First-principles data

orthorhombic Ga2SeTe3Tl2 (space group Fmm2) (uniaxial strain ε = -0.75% along [100]) was studied in GGA-PBEsol, where its largest Tl–ligand distance in the first coordination shell equals 3.509 angstrom and its mean lateral strain ε_lat equals 0.214 %.